According to r2SCAN+rVV10, InBrCl2 (C2/c) has a mean atomic volume of 28.1 Å³ per atom.
According to DFT (r2SCAN), SrZrO3 (R-3c) has a calculated E$_g$^dir of 4.33 eV.
According to DFT (r2SCAN), cubic gadolinium hafnate (Fd$\bar{3}$m, #227) has a mass per unit volume of 8.90 g/cm³, an E$_{hull}$ (compound itself excluded from the hull) of -1 meV/atom and a cohesive energy of 7.49 eV atom⁻¹.
At the r2SCAN+rVV10 level, the (10$\bar{3}$) facet of monoclinic BaRh$_2$Bi$_2$ (P2$_1$/m, #11) shows a work function φ of 3.70 eV.
At the DFT (r2SCAN) level, Lu2PtGe6 (C2/m) shows a mass per unit volume of 9.40 g/cm³, an E$_{hull}$ (compound itself excluded from the hull) of 17 meV/atom, a cohesive energy of 4.74 eV atom⁻¹ and a DOS at E$_F$ of 0.18 per eV per atom.
At the DFT (r2SCAN) level, triclinic MgGa$_3$SnP$_5$ (P1, #1) shows a mean atomic volume of 22.1 Å³ per atom.
At the DFT (r2SCAN) level, trigonal WMo$_2$Fe$_3$Ge$_3$ (P3m1, #156) shows a mass per unit volume of 9.68 g/cm³, an E$_{hull}$ (compound itself excluded from the hull) of 81 meV/atom and a cohesive energy of 5.00 eV atom⁻¹.
At the DFT (r2SCAN) level, tetragonal SrRuH$_8$ (I4mm, #107) shows a mass per unit volume of 3.45 g/cm³, an E$_{hull}$ (compound itself excluded from the hull) of 21 meV/atom and a cohesive energy of 2.97 eV atom⁻¹.